Computed values

BaSnGe (P-3m1); r2SCAN; crystal density 5.70 g/cm3; ΔE vs. competing phases 18 meV atom⁻¹; cohesive energy Ec 3.70 eV/atom; density of states at the Fermi level 0.05 per eV per atom